MgYPd4 (space group F-43m) / DFT-PBEsol / DOS within ~0.2 eV of E<sub>F</sub> 0.418 states/eV per atom / G<sub>H</sub> 53.80 GPa / polycrystalline Young's modulus (Hill) 142.7 GPa / second-order elastic constant C<sub>11</sub> 192.0 GPa / second-order elastic constant C<sub>12</sub> 109.5 GPa / second-order elastic constant C<sub>44</sub> 64.28 GPa
WMoTiC<sub>3</sub> (space group P-6) / DFT-PBEsol / DOS within ~0.2 eV of E<sub>F</sub> 0.708 states/eV per atom / G<sub>H</sub> 179.7 GPa / polycrystalline Young's modulus (Hill) 454.2 GPa / second-order elastic constant C<sub>11</sub> 523.9 GPa / second-order elastic constant C<sub>12</sub> 202.7 GPa / second-order elastic constant C<sub>13</sub> 165.4 GPa
Sc<sub>2</sub>NbZn (space group P4/mmm), (100) biaxial strain, ε = -1.2% / TASK / DOS within ~0.2 eV of E<sub>F</sub> 0.688 states/eV per atom / average electron speed at the Fermi level 3.797 10⁵ m/s
cubic Laves phase TiCo<sub>2</sub>, +5.4% [001]/[110] shear strain / r2SCAN+rVV10 / DOS within ~0.2 eV of E<sub>F</sub> 1.341 states/eV per atom